Calculated properties

1. hexagonal Ti₂VN₃ (space group P6₃/mmc, no. 194): r2SCAN shear modulus μ 189 GPa, Young's modulus (Y) 457 GPa
2. orthorhombic Hf₃GaN (space group Cmcm, no. 63): r2SCAN atomic volume 16.3 Å^3/atom
3. tetragonal MoZnGa₂Al₁₂Sb₁₆ (space group I4̄2m, no. 121): r2SCAN+rVV10 atomic volume 29.1 Å^3/atom
4. monoclinic MnFe₃AuN₄ (space group Cm, no. 8): r2SCAN atomic volume 11.6 Å^3/atom
5. monoclinic GdZn₂RuN₁₆H₃₂Cl₈ (space group P2/m, no. 10): HSE06 calculated band gap Eg 0.81 eV
6. hexagonal Hf₂Ta₂B₂C₃ (space group P6̄m2, no. 187): r2SCAN atomic volume 11.0 Å^3/atom
7. rhombohedral CsTiReN₄ (space group R3̄m, no. 166): r2SCAN+rVV10 magnetic moment per atom 0.00 Bohr magnetons per atom
8. tetragonal BaTiP₂ (space group P4/nmm, no. 129): HSE06 calculated band gap Eg 0.00 eV